r2SCAN ΔSCF run on alpha-quartz SiO2 [P3221, trigonal], O_i-Hf_Si associate, charge 0, atom: O with 1 O at 1.54 Å, 1 Si at 1.69 Å and 1 Hf at 2.14 Å, bonded to the defect's own O (remark: such values missed their lab check) finished: O 1s initial-state CLS vs. defect-free bulk = 2.42 eV
B2GP-PLYP-D3(BJ)//ωB97X-D3(BJ) run on unimolecular gas-phase decomposition of Ta(NH2) to Ta + NH2 (remark: not checked against measurements; spin-contaminated; an atom's spin-orbit lowering may be too small) finished: BDE(0 K) = 3.90 eV